According to MACE-MPA-0 (machine-learned potential), a neutral P vacancy in LaFe4P12 (space group Im-3) (34-atom cell, from the pure elements) has a defect formation energy of 2.86 eV.
At the r2SCAN+rVV10 level, the neutral C self-interstitial (C_i) in Ge7C (space group C2/m, No. 12) (32-atom simulation cell) shows a density of states within about 0.4 eV of the Fermi energy of 0.152 states/eV per atom.
According to rev-vdW-DF2, a free-standing 2D crystal of H4CdZnO4 (space group P2/m, No. 10) (layer count 2) has an ionization potential of 4.27 eV.
At the LDA level, ScInGaAlO6 (space group Cm, No. 8) shows a calculated Eg of 2.57 eV.
At the HSE06 level, a free-standing 2D crystal of In3GaSe4 (space group Pm, No. 6) (layer count 2) shows a calculated Eg of 1.82 eV.
At the PET-OMAD-S (machine-learned potential) level, the (110) surface of LiAgCl2 (space group P4/mmm) (5.3 Å film) shows a surface energy γ of 0.13 J/m².
According to r2SCAN+rVV10, CaSiTe3 (space group R3m, No. 160) has a density of states within about 0.2 eV of the Fermi energy of 0.677 states/eV per atom.
According to LDA, Ba4SeS7 (space group P1) (remark: doubtful) has a me* of 0.32 m0.
According to revPBE, the (11-20) surface of CaFCl (space group P63/mmc) (5.9 Å film) has a CBM depth below vacuum of 1.66 eV.
According to PBEsol, SbNbTe4 (space group P2/m, No. 10) has a lattice parameter a of 6.241 angstrom, a cell parameter along the b axis of 3.806 angstrom and a lattice parameter c of 7.408 angstrom.
According to PBEsol+D3(BJ), Zn3CdO4 (space group P-43m, No. 215) (remark: doubtful: it includes the strain energy of another functional's geometry) has an excess enthalpy over a mechanical mixture of F-43m ZnO and F-43m CdO of 18.91 meV/atom.
At the PBE level, Sc4AlInN6 (space group C2/m, No. 12) (remark: doubtful: it includes the strain energy of another functional's geometry) shows a ΔHf of -1.41 eV per atom.